DFT results

optB88-vdW//rev-vdW-DF2 gives the dissociation of adsorbed BF3 into adsorbed BF2 and F on Mo(110) (remark: not checked against measurements) a reaction energy with each species adsorbed separately of 0.06 eV.
optB88-vdW//rev-vdW-DF2 gives the reaction Ru(Cp)* → Ru(cyclo[CCHCHCHCH])* + H* on Ru(10-15) (remark: this method puts whole depositions too far uphill) a reaction energy with each species adsorbed separately of 0.12 eV.
ωB97M-V//r2SCAN+rVV10 gives the reaction Mo(CO)6 → Mo(CO)5* + CO at a full inhibitor layer of butyltrihydroxysilane (bound by Si(nBu)(OH)3 + H* → SiC4H11O2* + H2O; 2.8 per nm²) on amorphous SiO2 with 4.1×10¹⁴ OH/cm² (1.45 nm² of surface per supercell) (remark: not checked against measurements; one patch of a glass that a learned potential made; the slab has a lower form) a ΔE, separated reactants → adsorbed products of 0.89 eV and a ΔE_r for non-interacting reactants going to non-interacting products of 1.26 eV.